Simulation summary

Task: estimate the N12 result for a neutral W vacancy defect (VW) (site 1 of 2) in TiTa₃W₂N₆ (P3m1, trigonal) (supercell of 48 atoms).
Answer: density of states N(E) averaged over approximately E_F ± 0.4 eV 0.320 states/eV per atom, total spin magnetic moment of the cell 0.004 μB and largest on-site spin moment 0.001 μB

Q: What does r²SCAN give for a neutral Sn vacancy in La4CoSnBi (P21/m) (28-atom cell)?
A: The density of states N(E) averaged over approximately E_F ± 0.4 eV is 0.704 states/eV per atom.